Simulation summary

With r2SCAN, we obtain for Fe3Ni4Ga in I4/mmm a magnetization M of 1.39 μB/atom.

Calculations on monoclinic Hf3C2O in C2/m with r2SCAN yield a magnetization M of 0.00 μB/atom.

Calculations on monoclinic InW15B16 in C2 with r2SCAN yield a magnetization M of 0.00 μB/atom.

With r2SCANh, we obtain for rhombohedral InBi3O6 in R-3 a magnetization M of 0.00 μB/atom.